Computed values

r2SCAN+rVV10 on rescaled rev-vdW-DF2 geometries predicts that B_Si in NbSi<sub>2</sub>(10-12) (Si termination, depth 0.4 Å) (B displaced from the lattice site after relaxation) (remark: the same calculation in rev-vdW-DF2 missed its lab check on pure metals) has an E<sub>form</sub>(B_Si) with respect to BH<sub>3</sub>(g) − 3/2 H<sub>2</sub>(g) and solid Si of -0.26 eV and a segregation energy relative to the equivalent site 4.1 Å below the surface (negative if this site is favored) of -1.00 eV. BEEF-vdW on rescaled rev-vdW-DF2 geometries gives one Si atom in W(110) (substitutional site, top surface layer) (remark: the same calculation in rev-vdW-DF2 missed its lab check on pure metals) a Si_W defect formation energy with chemical potentials from solid Si and solid W of -1.13 eV and a segregation energy relative to the equivalent site 4.4 Å below the surface (negative if this site is favored) of -1.66 eV. rev-vdW-DF2 gives Pt substituting for one Rh atom at a depth of 1.2 Å in Rh(110) (remark: this method missed its lab check on pure metals) a Pt_Rh defect formation energy with chemical potentials from solid Pt and solid Rh of -0.15 eV and a segregation energy relative to the equivalent site 5.2 Å below the surface (negative if this site is favored) of -0.12 eV. rev-vdW-DF2 gives Ga in place of one Ni atom 1.7 Å below the Ni/Si-terminated NiSi(111) surface (axes b < a < c) (remark: this method missed its lab check on pure metals; metastable, as the impurity lies lower away from the site) a substitution energy ΔE<sub>sub</sub> (Ga source: GaH<sub>3</sub> gas minus 3/2 H<sub>2</sub>, Ni sink: bulk ferromagnetic Ni) of 0.32 eV and a segregation energy relative to the equivalent site 4.0 Å below the surface (negative if this site is favored) of -0.52 eV.